{"formula": "RuI3", "sg": "R-3", "case": "sheet, 1 layer", "xc": "rVV10", "formation enthalpy [eV atom⁻¹]": -0.34}
{"formula": "Al₆P₅Sb", "sg": "C2", "case": "neutral P-on-Al antisite defect (P(Al)) (site 2 of 3), supercell size: 36 atoms, reference: pure elements", "xc": "r2SCAN+D3(BJ)-ATM", "formation enthalpy [eV]": 2.95}
{"formula": "NbGe", "sg": "P2₁3", "xc": "r2SCAN", "a-axis lattice constant [Å]": 5.136, "crystallographic density Dx [g cm⁻³]": 8.116, "avg. NN distance rNN [Å]": 2.601, "shortest interatomic distance [Å]": 2.601}
{"formula": "Hf₃Ti₅Co₄Au₄", "sg": "Cm", "xc": "PBEsol", "average volume per atom [Å³ per atom]": 15.7}
{"formula": "TiMo₃S₆Se₂", "sg": "Pmm2", "case": "neutral Mo-on-Ti antisite defect (Mo(Ti)), supercell size: 48 atoms, reference: pure elements", "xc": "MACE-MPA-0 (machine-learned potential)", "remark": "doubtful: it includes the strain energy of another functional's geometry", "formation enthalpy [eV]": 0.78}
{"formula": "MgIrAgIn", "sg": "F-43m", "xc": "PBEsol", "c44 [GPa]": 77.71, "Poisson's ratio (Voigt–Reuss–Hill average)": 0.387}
{"formula": "CoPt₃(110) slab", "sg": "Pmmm", "case": "thickness t = 6.6 Å", "xc": "vdW-DF", "remark": "doubtful", "spin polarisation near the Fermi level [%]": -39.89}
{"formula": "Au₂Cu₈Ge", "case": "film with its surfaces parallel to the (100) planes, thickness ≈ 13 Å, indices referred to the ordered cell", "xc": "v2-sregTM", "N(E) within ~0.2 eV of EF [states/eV per atom]": 0.346}
{"formula": "TaCoTe₂", "sg": "P2₁/c", "case": "freestanding sheet, 2L", "xc": "r2SCAN+rVV10", "electron work function [eV]": 4.53}
{"formula": "InGaB₂As₃Sb", "sg": "P1", "xc": "r2SCAN+D3(BJ)", "remark": "doubtful: it includes the strain energy of another functional's geometry", "formation enthalpy [eV atom⁻¹]": 0.06}
{"formula": "VMo₃Ga₂C₂", "sg": "P3m1", "case": "neutral Mo-on-vanadium antisite defect (Mo(V)), supercell of 32 atoms", "xc": "r2SCAN", "N(E) within ~0.4 eV of EF [states/eV per atom]": 0.565}
{"formula": "In₃GaAl₂P₆", "sg": "Cm", "case": "neutral Al-site vacancy (V(Al)) (site 1 of 2), supercell size: 36 atoms, reference: pure elements", "xc": "SevenNet-l3i5+D3(BJ) (machine-learned potential)", "formation enthalpy [eV]": 2.76}
{"formula": "WVS4", "sg": "P-3m1", "xc": "rVV10", "a-axis lattice constant [Å]": 3.213, "c lattice constant [Å]": 24.49}
{"formula": "Ca₂Pt₄Zn₃Sn", "sg": "P-4m2", "case": "Li atom occupying a Zn lattice site (Li(Zn)) (5-fold site), 1 out of 12", "xc": "HSE06", "N(E) within ~0.4 eV of EF [states/eV per atom]": 0.312}
{"formula": "In₈As₇Sb", "sg": "R3", "case": "neutral As-on-In antisite defect (As(In)) (site 1 of 4), supercell of 32 atoms", "xc": "PBEsol", "calculated gap between the highest occupied and lowest unoccupied levels [eV]": 0.000}
{"formula": "Mg₂CdSe₂Te(100) slab", "sg": "Cmc2₁", "case": "thickness t = 13.0 Å", "xc": "HSE06", "avg. NN distance rNN [Å]": 2.583, "film thickness (nucleus to nucleus) [Å]": 11.39, "shortest interatomic distance [Å]": 2.482}